HSE06 gives Bi₂CuTi₄ in I4/mcm, tetragonal a calculated band gap of 0.0 eV. HISS gives TaSe₂H in Cm, monoclinic a calculated band gap of 2.6 eV. v2-sregTM predicts that the (001) surface of Ag₄Si in P4̄2₁c, tetragonal (8.6 Å thick) has a calculated band gap of 0.0 eV. HSE06 gives Mg₂B in P3̄m1, trigonal a calculated band gap of 0.0 eV. HISS predicts that Ti₂ZrHfS₈ in C2/m, monoclinic has a calculated band gap of 1.5 eV. MS0 predicts that the (112̄0) surface of Al₄AgCo₂ in R3̄m, rhombohedral (7.0 Å thick) has a calculated band gap of 0.0 eV. sX-LDA predicts that the (112̄0) surface of ZnCd₄S₄Se in R3m, rhombohedral (8.2 Å thick) has a calculated band gap of 2.3 eV. r2SCAN gives the (101̄0) surface of Y₃Sb₂S in P3̄m1, trigonal (3.6 Å thick) a calculated band gap of 0.0 eV.